Crystal, Symmetry, Case, Functional, Remark, Result
cubic MgRuCoSi, "F-43m, no. 216", -, HISS, -, electronic density of states near the Fermi level (within about 0.2 eV) 0.230 states/eV per atom; mean carrier speed at the Fermi energy 9.564 10⁵ m/s
orthorhombic FePd₆Au₅, "Cmmm, no. 65", "(010) slab, 11.9 Å film", HSE06, -, electronic density of states near the Fermi level (within about 0.2 eV) 0.256 states/eV per atom; spin polarization around the Fermi energy -17.09 %; largest local spin magnetic moment μ_spin 3.863 Bohr magnetons
La₂AgSi, -, "(010)-oriented film, about 9 Å thick (on the ordered crystal's own axes), with Li for the outermost Ag", PBEsol, -, electronic density of states near the Fermi level (within about 0.2 eV) 0.970 states/eV per atom
Ti2Ru4PtAl3, R3m, "(11-20) surface, 8.5 Å film", r2SCAN, -, electronic density of states near the Fermi level (within about 0.2 eV) 0.561 states/eV per atom
Ru2RhNi2Al5, P4mm, "(110) surface, 4.2 Å film", PBEsol, -, electronic density of states near the Fermi level (within about 0.2 eV) 0.927 states/eV per atom
VTe5, Cmcm, "sheet, 1 layer", r2SCAN+D3(BJ), -, electronic density of states near the Fermi level (within about 0.2 eV) 0.160 states/eV per atom; largest local spin magnetic moment μ_spin 1.606 Bohr magnetons
Sr2CaAu, Pnma, "(010) surface, 20.6 Å film", HSE06, -, electronic density of states near the Fermi level (within about 0.2 eV) 0.746 states/eV per atom
PdCuZnAl, -, "(110)-oriented film, about 11 Å thick, with Ga for the outermost Al", PBEsol, doubtful, electronic density of states near the Fermi level (within about 0.2 eV) 0.311 states/eV per atom
Ti2Nb, -, "(001) film, about 13 Å thick, with Ta for the outermost Ti", HSE06, -, electronic density of states near the Fermi level (within about 0.2 eV) 0.963 states/eV per atom
cubic PuRh₃, "Pm-3m, no. 221", "(111) slab, 6.8 Å film", r2SCAN, doubtful, electronic density of states near the Fermi level (within about 0.2 eV) 2.340 states/eV per atom
rhombohedral ScInSe₂, "R3m, no. 160", -, PBEsol, -, electronic density of states near the Fermi level (within about 0.2 eV) 0.079 states/eV per atom
Hf₂Se, -, "(0001)-oriented film, about 12 Å thick", r2SCAN, -, electronic density of states near the Fermi level (within about 0.2 eV) 1.232 states/eV per atom
rhombohedral Sc₂Pd₃Sn₂, "R3m, no. 160", "(11-20) slab, 4.5 Å film", r2SCAN+SOC, -, electronic density of states near the Fermi level (within about 0.2 eV) 0.552 states/eV per atom
Y3PtIn3Sn2, P-62m, "(10-10) surface, 6.5 Å film", r2SCAN+D3(BJ)-ATM, -, electronic density of states near the Fermi level (within about 0.2 eV) 0.421 states/eV per atom
MgPtIn, -, "(100)-oriented film, about 14 Å thick", PBEsol, -, electronic density of states near the Fermi level (within about 0.2 eV) 0.278 states/eV per atom
hexagonal TiTaAl, "P6₃/mmc, no. 194", -, r2SCAN+rVV10, -, electronic density of states near the Fermi level (within about 0.2 eV) 0.343 states/eV per atom
Y4ScAg5, P4/mmm, -, r2SCAN+rVV10, -, electronic density of states near the Fermi level (within about 0.2 eV) 0.595 states/eV per atom
Cr4SnS8, F-43m, "(001) surface, 10.0 Å film", TM, -, electronic density of states near the Fermi level (within about 0.2 eV) 0.235 states/eV per atom; spin polarization around the Fermi energy 86.71 %; largest local spin magnetic moment μ_spin 2.958 Bohr magnetons
trigonal Nb₃TiC₂Ge₂, "P3m1, no. 156", -, HSE12s, -, electronic density of states near the Fermi level (within about 0.2 eV) 0.406 states/eV per atom
MnFe2Ge, Fm-3m, "(110) surface, 4.0 Å film", LDA, -, electronic density of states near the Fermi level (within about 0.2 eV) 0.889 states/eV per atom; spin polarization around the Fermi energy -41.11 %; largest local spin magnetic moment μ_spin 4.094 Bohr magnetons
orthorhombic SrCa₅Zn₆, "Cmmm, no. 65", "(100) slab, 7.8 Å film", PBEsol, -, electronic density of states near the Fermi level (within about 0.2 eV) 0.910 states/eV per atom
monoclinic Pd₂AsSe, "P2₁/c, no. 14", "(001) slab, 8.5 Å film", r2SCAN+rVV10, -, electronic density of states near the Fermi level (within about 0.2 eV) 0.427 states/eV per atom
Ta2Ru5As, Pbam, "(100) surface, 10.8 Å film", r2SCAN+D3(BJ)-ATM, -, electronic density of states near the Fermi level (within about 0.2 eV) 0.614 states/eV per atom
trigonal W₂MoSiC₄, "P3m1, no. 156", "(11-20) slab, 6.2 Å film", r2SCAN+SOC, "doubtful: the cells may differ in a second way, such as a distortion that only some of them made, so their differences needn't come from the stated change", electronic density of states near the Fermi level (within about 0.2 eV) 0.317 states/eV per atom